Within r2SCAN+U, orthorhombic CaMg14MnO16 (space group Pmmm, no. 47) is found to have an energy above the convex hull of 47 meV/atom and a crystallographic density Dx of 3.68 g cm⁻³.